At the optPBE-vdW level, a (101) film of Fe8N (about 8 Å thick, with Mn for the outermost Fe) shows a mean density of states in a window of roughly ±0.2 eV centred on EF of 0.929 states/eV per atom, a spin polarisation in the vicinity of the Fermi level of -13.09 % and a largest atomic spin magnetic moment of 2.982 μ_B.
According to DFT-PBEsol, the (11-20) Cu1 Sr1 surface (space group R-3m, #166) (4.3 Å film) (remark: doubtful) has a mean density of states in a window of roughly ±0.2 eV centred on EF of 0.474 states/eV per atom.
According to DFT-r2SCAN, the (10-10) Al3 Pt1 Si2 Y3 surface (space group P-62m, #189) (17.8 Å film) has a mean density of states in a window of roughly ±0.2 eV centred on EF of 0.327 states/eV per atom.
At the HISS level, the (0 1 0) O6 Sc1 Sr2 Zr1 surface (space group P21/c, #14) (8.7 Å film) shows a mean density of states in a window of roughly ±0.2 eV centred on EF of 0.507 states/eV per atom.